At the GGA-PBEsol level, La4Se3SPo2 (Cm) shows a density ρ of 6.502 g/cc, an average nearest-neighbour interatomic distance of 2.987 Å, a unit-cell edge length a of 17.81 Å, a b of 4.823 Å, a c-axis lattice parameter of 8.373 Å and a lattice parameter β (conventional cell) of 118.0 degrees.

At the r²SCAN level, BaAl3Si (I4mm) shows a density ρ of 3.636 g/cc, a unit-cell edge length a of 4.587 Å, a c-axis lattice parameter of 10.69 Å and a mean first-shell distance ⟨R⟩ for the Al site of 2.669 Å.

At the r2SCAN+rVV10 level, ZrPtSe₃Te (#156) shows a density ρ of 7.332 g/cc, an average nearest-neighbour interatomic distance of 2.635 Å, a unit-cell edge length a of 3.787 Å, a c-axis lattice parameter of 11.87 Å and an average nearest-neighbor distance at the 6-coordinate Pt site of 2.527 Å.

At the r²SCAN level, Al₅P₃Bi₂ (#160) shows a density ρ of 4.347 g/cc, an average nearest-neighbour interatomic distance of 2.460 Å, a unit-cell edge length a of 4.102 Å, a c-axis lattice parameter of 50.78 Å and an average nearest-neighbor distance at the 4-coordinate Bi site of 2.654 Å.

At the r²SCAN level, Ga₃Zr₄Hf₂O₃ (#1) shows a density ρ of 8.632 g/cc, an average nearest-neighbour interatomic distance of 2.434 Å, a unit-cell edge length a of 5.435 Å, a b of 5.436 Å, a c-axis lattice parameter of 7.581 Å and a mean interatomic distance between hafnium and its 3 nearest neighbouring atoms of 2.284 Å.

According to GGA-PBEsol, In₂ZnAu₂Se₄S (#8) has a density ρ of 6.810 g/cc, an average nearest-neighbour interatomic distance of 2.466 Å, a unit-cell edge length a of 21.40 Å, a b of 4.184 Å, a c-axis lattice parameter of 5.858 Å and a lattice parameter β (conventional cell) of 105.4 degrees.

At the r²SCAN level, InAg₄La (#216) shows a density ρ of 8.974 g/cc, an average nearest-neighbour interatomic distance of 2.975 Å, a unit-cell edge length a of 7.975 Å and an average nearest-neighbor distance at the 6-coordinate Ag site of 2.819 Å.

At the r²SCAN level, NbSi₂ (#63) shows a density ρ of 5.495 g/cc, an average nearest-neighbour interatomic distance of 2.516 Å, a unit-cell edge length a of 3.540 Å, a b of 14.26 Å, a c-axis lattice parameter of 3.568 Å and an average nearest-neighbor distance at the 10-coordinate Nb site of 2.712 Å. As measured, NbSi2 (C40, P6222) has a density of 5.66 g/cm³.

According to r²SCAN, Ru₉W₂Mo (#164) has a density ρ of 13.52 g/cc, an average nearest-neighbour interatomic distance of 2.708 Å, a unit-cell edge length a of 5.417 Å, a c-axis lattice parameter of 6.638 Å and an average nearest-neighbor distance at the 12-coordinate W site of 2.709 Å.

At the r²SCAN level, CdCaF₄ (#123) (1:1 superlattice) shows a density ρ of 4.778 g/cc, an average nearest-neighbour interatomic distance of 2.343 Å, a unit-cell edge length a of 3.829 Å, a c-axis lattice parameter of 5.416 Å, a mean interatomic distance between calcium and its 8 nearest neighbouring atoms of 2.347 Å and a mean interatomic distance between cadmium and its 8 nearest neighbouring atoms of 2.342 Å.

At the GGA-PBEsol level, MgGdCu2 (Fm-3m) shows a density ρ of 7.158 g/cc, an average nearest-neighbour interatomic distance of 2.854 Å, a unit-cell edge length a of 6.592 Å and an average nearest-neighbor distance at the 8-coordinate Gd site of 2.854 Å.

At the r²SCAN level, Li2AcAlSe3S (Cm) shows a density ρ of 4.789 g/cc, an average nearest-neighbour interatomic distance of 2.470 Å, a unit-cell edge length a of 7.917 Å, a b of 9.795 Å, a c-axis lattice parameter of 6.207 Å and a lattice parameter β (conventional cell) of 129.3 degrees.

At the r²SCAN level, Mg₂GeSiN₄ (#82) shows a density ρ of 3.832 g/cc, an average nearest-neighbour interatomic distance of 1.851 Å, a unit-cell edge length a of 4.637 Å, a c-axis lattice parameter of 8.277 Å and an average nearest-neighbor distance at the 4-coordinate Mg site of 2.088 Å.

According to r²SCAN, body-centered cubic K (under biaxial strain of -1% in the (001) plane) has a density ρ of 0.855 g/cc, an average nearest-neighbour interatomic distance of 4.622 Å, a shortest K–X distance (X in the first shell) of 4.622 Å, a longest K–X distance (X = first-shell neighbor) of 4.622 Å and a strain component in the direction normal to (001) of 1.441 %. In the lab, unstrained K (cubic, Im-3m) shows a density of 862 kg/m³ (298 K).

At the r2SCAN+rVV10 level, Ba2SrSiCl2 (Immm) shows a density ρ of 3.795 g/cc, an average nearest-neighbour interatomic distance of 3.166 Å, a unit-cell edge length a of 4.779 Å, a b of 6.331 Å, a c-axis lattice parameter of 13.34 Å and an average nearest-neighbor distance at the 2-coordinate Ba site of 3.166 Å.

According to GGA-PBEsol, OsSmGe₃ (#107) has a density ρ of 9.604 g/cc, an average nearest-neighbour interatomic distance of 2.549 Å, a unit-cell edge length a of 4.379 Å, a c-axis lattice parameter of 10.07 Å and an average nearest-neighbor distance at the 17-coordinate Sm site of 3.343 Å.

At the r²SCAN level, La₂Ba₂O₂S₃ (#12) shows a density ρ of 4.804 g/cc, an average nearest-neighbour interatomic distance of 2.518 Å, a unit-cell edge length a of 13.85 Å, a b of 4.227 Å, a c-axis lattice parameter of 9.796 Å and a lattice parameter β (conventional cell) of 124.9 degrees.

According to GGA-PBEsol, ZnBa₂TeO₆ (#225) has a density ρ of 7.002 g/cc, an average nearest-neighbour interatomic distance of 2.149 Å, a unit-cell edge length a of 8.116 Å and an average nearest-neighbor distance at the 6-coordinate Te site of 1.949 Å.

According to HSE, ZnCd₂CaTe₄ (#160) has a density ρ of 4.877 g/cc, an average nearest-neighbour interatomic distance of 2.801 Å, a unit-cell edge length a of 4.622 Å, a c-axis lattice parameter of 46.42 Å and an average nearest-neighbor distance at the 4-coordinate Te site of 2.859 Å.

According to r²SCAN, AgHBrI (Pm) has a density ρ of 4.470 g/cc, an average nearest-neighbour interatomic distance of 2.109 Å, a unit-cell edge length a of 4.151 Å, a b of 4.082 Å, a c-axis lattice parameter of 6.968 Å and a lattice parameter β (conventional cell) of 96.66 degrees.

At the GGA-PBEsol level, InYLa₂N (#123) shows a density ρ of 6.684 g/cc, an average nearest-neighbour interatomic distance of 2.671 Å, a unit-cell edge length a of 5.061 Å, a c-axis lattice parameter of 4.806 Å, a mean interatomic distance between lanthanum and its 2 nearest neighbouring atoms of 2.531 Å and a mean interatomic distance between yttrium and its 2 nearest neighbouring atoms of 2.403 Å.

At the GGA-PBEsol level, GaIn₂ScN₄ (#160) shows a density ρ of 7.302 g/cc, an average nearest-neighbour interatomic distance of 2.233 Å, a unit-cell edge length a of 3.193 Å, a c-axis lattice parameter of 30.93 Å and an average nearest-neighbor distance at the 6-coordinate Ga site of 2.182 Å.

At the r²SCAN level, Fe2SnPb (Imm2) shows a density ρ of 9.335 g/cc, an average nearest-neighbour interatomic distance of 2.666 Å, a unit-cell edge length a of 5.412 Å, a b of 9.216 Å, a c-axis lattice parameter of 9.364 Å and a mean interatomic distance between tin and its 6 nearest neighbouring atoms of 2.726 Å.

According to HSE, NaHSeO4 (I-4) has a density ρ of 3.310 g/cc, an average nearest-neighbour interatomic distance of 1.732 Å, a unit-cell edge length a of 4.872 Å, a c-axis lattice parameter of 7.058 Å and an average nearest-neighbor distance at the 4-coordinate H site of 1.631 Å.